According to r2SCAN meta-GGA, an O atom (bonded to 1 In and 2 Ga; 3.27 Å from the defect) at interstitial H (charge -1; as a hydroxyl; nearest metals Zn at 2.3 Å, In at 2.5 Å, In at 2.6 Å, In at 3.0 Å and Ga at 3.5 Å) in amorphous InGaZnO4 of low density (5.53 g/cm³) (remark: not checked against measurements; a learned potential made the glass; metals trap two of the electrons, and in HSE06 such forms are almost never as stable as charge +1; includes a lasting rearrangement of the glass; without the cell's charged background, about 0.2 eV higher per unit of positive charge; with the core hole its sign may differ) has an initial-state O 1s core-level shift (CLS) from the mean O binding energy in the defect-free film of -0.12 eV and a change in the atom's initial-state O 1s binding energy on introducing the defect of -0.18 eV.